When tetragonal PtPd₃Ni₄ (space group I4/mmm, #139) is calculated with DFT-PBEsol, the bulk modulus B is 221 GPa.

We ran rev-vdW-DF2 on trigonal ordered Hf₀.₅Zr₀.₅SiC₂ (space group P3m1, #156) (+3% biaxial strain in the (0001) plane) and found that its theoretical minimum direct band gap is 1.101 eV.

When hexagonal MoZn₅ (space group P6̄2m, #189) is calculated with DFT-r2SCAN, the electronic density of states near the Fermi level (within about 0.2 eV) is 0.433 states/eV per atom, the G_VRH is 50.26 GPa, the Young's modulus (Voigt–Reuss–Hill average) is 132.7 GPa, the c11 is 166.5 GPa, the c12 is 104.3 GPa and the c13 is 83.15 GPa.

We ran PET-OMat-S (machine-learned potential) on rhombohedral Ti₄MoC₂N₃ (space group R3m, #160) (remark: without LO-TO splitting) and found that its top zone-centre optical mode is 680 cm^-1.

We ran DFT-r2SCAN on Hf2SnC MAX phase (space group P63/mmc) and found that its formation energy is -0.88 eV per atom.

When rhombohedral PdAu₂In₄ (space group R3̄m, #166) is calculated with SCAN, the theoretical energy band gap is 0.00 eV.

We ran PBE0@PBE on tetragonal K₃SeO₄F (space group I4/mcm, #140) (+1.5% shear strain between [100] and [001]) and found that its theoretical minimum direct band gap is 7.072 eV.

When VGe2 (space group P6222) (+2% biaxial strain in the (0001) plane) is calculated with DFT-r2SCAN (remark: doubtful: the average over energy may be far from the value at the Fermi level itself, and can even change the other way), the electronic density of states near the Fermi level (within about 0.2 eV) is 0.562 states/eV per atom.

When trigonal Li₁₄MnCuO₉ (space group P3, #143) (+2% biaxial strain in the (0001) plane) is calculated with SevenNet-0 (machine-learned potential), the strain energy E_s is 2.588 meV/atom and the direction-averaged in-plane stress σ_ip (positive for tension) is 2.174 GPa.

When orthorhombic ordered Sn₀.₂₅Ge₀.₅Si₀.₂₅C (space group Aem2, #39) is calculated with AM05 (remark: doubtful: it includes the strain energy of another functional's geometry), the relative energy E_rel (reference: I4̄ ordering) is 5.761 meV/atom.

When tetragonal Ca₃SnO₅ (space group I4/mcm, #140) is calculated with DFT-PBEsol, the electron effective mass m* is 0.37 m0.

When monoclinic Ca₂CuF₈ (space group C2/m, #12) is calculated with SevenNet-l3i5 (machine-learned potential), the formation energy is -2.68 eV per atom.

When cubic Sr₂TiNbO₆ (space group Fm3̄m, #225) is calculated with DFT-PBEsol, the bulk modulus B is 185 GPa.

We ran DFT-r2SCAN on cubic molybdenum dioxide (space group Pa3̄, #205) and found that its c44 is 123.1 GPa, its maximum site-projected spin moment is 1.893 μ_B, its ν_VRH is 0.314, its aggregate compressional wave velocity V_P is 8.026 km s⁻¹, its v_t (polycrystal) is 4.179 km s⁻¹ and its Debye temperature derived from elastic moduli is 636.7 K.

When rhombohedral K₄HgP₂ (space group R3̄m, #166) is calculated with HSE06@PBE, the theoretical energy band gap is 1.59 eV.

When monoclinic ordered NbPdSi₀.₇₅Ge₀.₂₅ (space group Pm, #6) (-3.6% uniaxial strain along [010]) is calculated with DFT-r2SCAN, the atomic volume is 15.2 Å³/atom.